Calculated properties

Formula, Symmetry, Theory, Average volume per atom [A^3/atom]
ordered K2Hf0.5Zr0.5F6, C2, GGA-PBE, 15.2